DFT (PBEsol) predicts that PtPd3As8 (R-3, #148) has a heat of formation of -0.40 eV atom⁻¹.

PBE+D3(BJ) predicts that neutral antisite tellurium on the antimony sublattice in BiSbTe3 (C2/m, #12) (30-atom cell) has a theoretical gap between the highest occupied and lowest unoccupied levels of 0.000 eV.